Computed values

crystal & case & functional & remark & ΔE$_{sub}$ of As relative to the most stable As state there [eV] & energy of the As_Rh–V_Rh pair relative to the most stable As state there [eV] \\
\hline
As migration along the Ti-terminated Rh(111)/TiN(111) coincidence interface & 16:13 coincidence cell, rotation angle 13.9°, TiN strained by -0.4% and -0.4% & DFT (PBEsol) & the same calculation in r2SCAN missed its lab check; an idealized interface & 0.00 & 1.15 \\